DFT results

| formula | case | theory | remark | result |
|---|---|---|---|---|
| In-Ga-Zn oxide (amorphous, 2:1:2 metal atomic ratio) | O atom (neighbours Ga at 1.85 Å (which has 4 O), Zn at 1.99 Å (5 O), In at 2.19 Å (6 O)), defect-free, quenched sample 3 | HSE06 ΔSCF on r²SCAN geometries | not checked against measurements; a learned potential made the glass | O 1s core-level shift (CLS) from the mean O binding energy in the pristine film -0.58 eV |
| amorphous phase of InGaZnO4 (3 K/ps quench) | O atom (of a hydroxyl; neighbours In at 2.19 Å (which has 6 O), In at 2.21 Å (6 O), In at 2.26 Å (6 O); H at 1.021 Å; 1.02 Å from the defect) at interstitial H (charge +1; as a hydroxyl; nearest metals Ga at 2.5 Å, Ga at 2.6 Å, In at 2.6 Å, In at 2.7 Å and In at 2.7 Å) | LAK ΔSCF on r²SCAN geometries | a learned potential made the glass; without the cell's charged background, about 0.2 eV higher per unit of positive charge | O 1s core-level shift (CLS) from the mean O binding energy in the pristine film 0.85 eV |
| amorphous In-Ga-Zn oxide (In:Ga:Zn = 2:1:3) | O atom (of a hydroxyl; neighbours In at 2.17 Å (which has 6 O), In at 2.28 Å (6 O), In at 2.46 Å (4 O); H at 1.051 Å; 1.05 Å from the defect) at interstitial H (charge -1; as a hydroxyl; nearest metals Zn at 2.4 Å, Zn at 2.5 Å, In at 2.6 Å, In at 2.6 Å and In at 2.7 Å) | r²SCAN ΔSCF | a learned potential made the glass; metals trap two of the electrons, and in HSE06 such forms are almost never as stable as charge +1; includes a lasting rearrangement of the glass; without the cell's charged background, about 0.2 eV higher per unit of positive charge | O 1s core-level shift (CLS) from the mean O binding energy in the pristine film 0.41 eV |
| amorphous Al2O3 on amorphous InGaZnO4 | O atom (bonded to 3 Al at 1.78 to 1.83 Å; 5.3 Å into the amorphous Al2O3 from the interface) in a stack | HSE06 ΔSCF | atoms' shifts narrowly missed their lab check; one small model of the interface; the band offset between the layers probably has the wrong sign | O 1s core-electron binding energy shift (ΔCEBE), with the a-InGaZnO4 interior average set to zero 0.55 eV |
| amorphous HfO2 on monolayer WSe2 | O atom (bonded to 2 Hf at 1.98 to 2.01 Å with an angle of 104°; 5.5 Å into the amorphous HfO2 from the interface) in a stack | r²SCAN ΔSCF on HSE06+D3(BJ) geometries | atoms' shifts narrowly missed their lab check; one small model of the interface | O 1s core-electron binding energy shift (ΔCEBE), with the a-HfO2 interior average set to zero -0.57 eV |
| a-SiO2 on a-InGaZnO4 | O atom (bonded to 2 Ga at 1.84 to 1.85 Å and 1 In at 2.37 Å; 1.9 Å from the defect's centre; 3.8 Å into the amorphous InGaZnO4 from the interface) at a Ga vacancy with added H (charge 0; 2.8 Å into the amorphous InGaZnO4 from the interface) in a stack | r²SCAN ΔSCF on HSE06 geometries | atoms' shifts narrowly missed their lab check; one small model of the interface; includes a wider rearrangement of the stack | O 1s CLS vs. the same atom with the defect absent -0.89 eV |
| α-quartz O2Si | vacancy–F complex (v_O–F_O), charge -1, atom: O with 2 Si at 1.59 to 1.75 Å, 2.4 Å from the defect | r²SCAN ΔSCF | such values missed their lab check | O 1s core-electron binding energy shift (ΔCEBE) relative to the pristine lattice -2.30 eV; O 1s BE shift due to initial-state effects, relative to the perfect lattice -1.88 eV; final-state term of the O 1s CLS (referenced to the defect-free bulk) -0.42 eV |
| bare Mo(110) surface | O atom (in C5H13O2Si; bonded to C and Si, and to 2 Mo of the surface) of reacted Si(nPr)(OMe)3 (split into C5H13O2Si (on Mo) and CH3O (on Mo)), coverage 0.65 per nm² | PBEsol ΔSCF on r²SCAN+rVV10 geometries | not checked against measurements; other products may be lower | core-level O 1s binding-energy shift (relative to O bonded to C and Si in gaseous Si(nPr)(OMe)3, after adding the adsorbate-free surface's work function) -0.18 eV |
| In-Ga-Zn oxide (amorphous, 5:1:3 metal atomic ratio) | O atom (neighbours Zn at 2.11 Å (which has 4 O), In at 2.12 Å (5 O), Zn at 2.20 Å (5 O), In at 2.32 Å (5 O); 2.54 Å from the defect) at an O vacancy (charge +2; the missing O was bonded to 3 In; nearest metals In at 2.3 Å, In at 2.6 Å, In at 2.6 Å, Zn at 2.9 Å and In at 2.9 Å) | HSE06 ΔSCF on r²SCAN geometries | not checked against measurements; a learned potential made the glass; without the cell's charged background, about 0.2 eV higher per unit of positive charge | O 1s core-level shift (CLS) from the mean O binding energy in the pristine film 0.02 eV |
| In-Ga-Zn oxide (amorphous, 3:1:2 metal atomic ratio) | O atom (neighbours Zn at 1.84 Å (which has 4 O), In at 2.10 Å (5 O), In at 2.13 Å (5 O); 3.04 Å from the defect) at an O vacancy holding one H (charge +1; as H on metal; the missing O was bonded to 2 In and 2 Zn; nearest metals Zn at 1.9 Å, In at 2.1 Å, In at 2.9 Å, Zn at 3.1 Å and Ga at 3.1 Å) | r²SCAN ΔSCF | not checked against measurements; a learned potential made the glass; without the cell's charged background, about 0.2 eV higher per unit of positive charge | O 1s core-level shift (CLS) from the mean O binding energy in the pristine film -0.61 eV |
| amorphous InZnO_x (In/Zn = 2/1) | O atom (neighbours Zn at 1.94 Å (which has 4 O), Zn at 2.05 Å (4 O), In at 2.16 Å (6 O), In at 2.33 Å (6 O)), defect-free, quenched sample 1 | r²SCAN ΔSCF | not checked against measurements; a learned potential made the glass | O 1s core-level shift (CLS) from the mean O binding energy in the pristine film 0.16 eV |
| amorphous Al2O3 film with TiN(001) top and bottom electrodes | O atom (bonded to 3 Al at 1.80 to 2.02 Å and 1 Ti at 2.10 Å; 2.0 Å into the amorphous Al2O3 from the electrode's outer plane) in a stack | PBEsol ΔSCF on r²SCAN geometries | atoms' shifts narrowly missed their lab check; one small model of the interface; the stack has a lower, rebuilt form; the shift's zero is unsure by a few tenths of an eV | O 1s CLS vs. mean BE in a-Al2O3 at 3–5.5 Å from the metal -0.78 eV; O 1s binding energy shift due to initial-state effects, relative to the mean over O atoms in the amorphous Al2O3 lying 3 to 5.5 Å from the metal -0.10 eV; screening contribution to the O 1s binding energy shift relative to the average at 3–5.5 Å from the metal in amorphous Al2O3 -0.68 eV |
| In-Ga-Zn oxide (amorphous, 1:3:2 metal atomic ratio) | O atom (neighbours Ga at 1.82 Å (which has 4 O), Zn at 1.89 Å (4 O), In at 2.10 Å (5 O); 2.66 Å from the defect) at interstitial H (charge -1; as H on metal; nearest metals Zn at 1.8 Å, In at 1.9 Å, Ga at 2.7 Å, In at 3.2 Å and Ga at 3.2 Å) | HSE06 ΔSCF on r²SCAN geometries | not checked against measurements; a learned potential made the glass; usually not the lowest form at this charge; without the cell's charged background, about 0.2 eV higher per unit of positive charge | O 1s core-level shift (CLS) from the mean O binding energy in the pristine film -0.80 eV |
| amorphous HfO2 sandwiched between W(110) electrodes with 6.2 additional O atoms/nm² | O atom (bonded to 3 W at 2.09 to 2.15 Å and 1 Hf at 2.25 Å; 1.4 Å outside the electrode's outer plane) in a stack | PBEsol ΔSCF on r²SCAN geometries | atoms' shifts narrowly missed their lab check; one small model of the interface; the stack has a lower, rebuilt form; the shift's zero is unsure by a few tenths of an eV | O 1s CLS vs. mean BE in a-HfO2 at 3–5.5 Å from the metal 0.17 eV; O 1s binding energy shift due to initial-state effects, relative to the mean over O atoms in the amorphous HfO2 lying 3 to 5.5 Å from the metal 0.94 eV; screening contribution to the O 1s binding energy shift relative to the average at 3–5.5 Å from the metal in amorphous HfO2 -0.77 eV |
| bare Pt(111) surface | O atom (in Cl2MoO; bonded to Mo) of the adsorbed product of the step MoO2Cl2 → MoOCl2* + O*, coverage 0.94 per nm² | RPBE ΔSCF on r²SCAN+rVV10 geometries | not checked against measurements; the program warned about the relaxation's electronic state; the product may have lower forms | O 1s core-electron binding energy shift (ΔCEBE) relative to O bound to Mo in an isolated MoO2Cl2 molecule once the adsorbate-free substrate's work function is added -2.59 eV |
| bare Ru(0001) surface | O atom (in C4CrO4; bonded to C; one of 2 alike) of reacted Cr(CO)6 (split into C4CrO4 (on Ru) and 2 × CO (on Ru)), coverage 0.99 per nm² | PBEsol ΔSCF on r²SCAN+rVV10 geometries | not checked against measurements; other products may be lower; a charge-transfer final state, so the main line may lie higher | O 1s core-electron binding energy shift (ΔCEBE) relative to O bound to C in an isolated Cr(CO)6 molecule once the adsorbate-free substrate's work function is added -2.91 eV |
| a-HfO2 on a-In3GaZn2O8 | O atom (bonded to 1 H at 0.99 Å, 1 Ga at 2.08 Å, 1 In at 2.27 Å and 1 Hf at 2.33 Å; bonded to the added H; 2.0 Å into the amorphous In3GaZn2O8 from the interface) at N on O's site with added H (charge +3; spin moment 1 μB; 1.8 Å into the amorphous In3GaZn2O8 from the interface) in a stack | HSE06 ΔSCF | atoms' shifts narrowly missed their lab check; one small model of the interface; the mean of any spin-split line; includes a wider rearrangement of the stack; atoms move off their sites; a lower structure may be missing | ΔBE(O 1s) vs. the interior mean of defect-free amorphous In3GaZn2O8 2.09 eV |
| hydroxylated monoclinic HfO2(-111), with 2.3 terminal OH and 2.3 bridging OH per nm² | O atom (bonded to C and Si, and to Hf of the surface; one of 2 alike) of intact adsorbed Si(nPr)(OMe)3, coverage 0.76 per nm² | PBEsol ΔSCF on r²SCAN+rVV10 geometries | not checked against measurements | core-level O 1s binding-energy shift (relative to O bonded to C and Si in gaseous Si(nPr)(OMe)3) -0.85 eV |
| a-Al2O3 on a-SiO2 | O atom (bonded to 2 Si at 1.60 to 1.61 Å with an angle of 150°; 2.4 Å from the defect's centre; 6.4 Å into the amorphous SiO2 from the interface) at an O vacancy (charge 0; 5.9 Å into the amorphous SiO2 from the interface) in a stack | r²SCAN ΔSCF on HSE06 geometries | atoms' shifts narrowly missed their lab check; one small model of the interface | O 1s CLS vs. the same atom with the defect absent -0.27 eV |
| amorphous In2O3 | O atom (neighbours In at 2.02 Å (which has 4 O), In at 2.06 Å (6 O), In at 2.10 Å (5 O); 2.45 Å from the defect) at an O vacancy holding one H (charge +1; as H on metal; the missing O was bonded to 4 In; nearest metals In at 2.0 Å, In at 2.5 Å, In at 2.6 Å, In at 3.0 Å and In at 3.7 Å) | LAK ΔSCF on r²SCAN geometries | not checked against measurements; a learned potential made the glass; without the cell's charged background, about 0.2 eV higher per unit of positive charge | O 1s core-level shift (CLS) from the mean O binding energy in the pristine film 0.33 eV |
| amorphous In-Ga oxide (In:Ga = 1:1) | O atom (neighbours Ga at 1.95 Å (which has 3 O), In at 2.23 Å (6 O), In at 2.23 Å (6 O), In at 2.37 Å (6 O); 2.6 Å from the defect) at an O vacancy (charge 0; the missing O was bonded to 1 In and 2 Ga; nearest metals Ga at 1.7 Å, Ga at 1.7 Å, In at 2.5 Å, In at 2.9 Å and Ga at 3.2 Å) | r²SCAN ΔSCF | not checked against measurements; a learned potential made the glass | O 1s core-level shift (CLS) from the mean O binding energy in the pristine film -0.30 eV |
| stack of HfO2 (monoclinic, (010) orientation) between TiN(001) electrodes with its oxygen content raised by 3.7 atoms/nm² | O atom (bonded to 1 Ti at 2.08 Å and 3 Hf at 2.19 to 2.25 Å; 2.8 Å from the defect's centre; 2.1 Å into the monoclinic HfO2(010) from the electrode's outer plane) at an O vacancy (2.0 Å into the monoclinic HfO2(010) from the electrode's outer plane) in a stack | r²SCAN ΔSCF | atoms' shifts narrowly missed their lab check; one small model of the interface; includes a wider rearrangement of the stack; atoms move off their sites; the defect has rebonded away from its first site; the shift's zero is unsure by a few tenths of an eV | binding-energy shift of the O 1s photoelectron line from its mean position in defect-free m-HfO2(010) at 3–5.5 Å from the metal -0.15 eV |
| amorphous In-Ga-Zn oxide (In:Ga:Zn = 10:1:1) | O atom (of a hydroxyl; neighbours In at 2.12 Å (which has 6 O), In at 2.20 Å (5 O); H at 0.968 Å; 0.97 Å from the defect) at an O vacancy holding two H (charge +2; as one H on metal and a hydroxyl; the missing O was bonded to 3 In; nearest metals In at 1.8 Å, In at 2.3 Å, In at 2.3 Å, In at 3.2 Å and In at 3.6 Å) | r²SCAN ΔSCF | a learned potential made the glass; without the cell's charged background, about 0.2 eV higher per unit of positive charge | O 1s core-level shift (CLS) from the mean O binding energy in the pristine film 1.70 eV |
| SiO2/Si(110) | O atom (bonded to 2 Si at 1.62 to 1.66 Å with an angle of 142°; 3.3 Å from the defect's centre; 0.9 Å into the amorphous SiO2 from the interface) at a Si dangling bond (backed by three Si, a centre of the Pb family) (charge 0; spin moment 1 μB; 0.8 Å into the Si from the interface) in a stack | PBEsol ΔSCF on HSE06 geometries | atoms' shifts narrowly missed their lab check; one small model of the interface; the mean of any spin-split line | ΔBE(O 1s) vs. the interior mean of defect-free amorphous SiO2 -0.92 eV |